Simulation summary

formula & theory & electronic DOS in a window of about ±0.2 eV centered on the Fermi energy [states/eV per atom] \\
\hline
tetradymite-type Hf2PTe2 & r²SCAN+D3(BJ)-ATM & 0.305 \\